PbThI6 in P21/m, Tl on Pb's site | r2SCAN+rVV10 | room-temperature emission bandwidth: 0.50 eV | defect electron-phonon coupling strength (Huang-Rhys S): 64.9